| compound | system | theory | remark | NQCC C_Q for Ga-71 [MHz] |
|---|---|---|---|---|
| reduced-density amorphous InGaZnO4 (ρ = 5.53 g cm⁻³) | Ga atom (bonded to 4 O; 3.60 Å from the defect) at an O vacancy holding one H (charge +1; as H on metal; the missing O was bonded to 1 In, 1 Ga and 2 Zn; nearest metals Ga at 1.9 Å, Zn at 2.0 Å, In at 2.3 Å, Zn at 2.6 Å and Ga at 3.5 Å) | LAK on r²SCAN geometries | such values missed their lab check; a learned potential made the glass | 14.7 |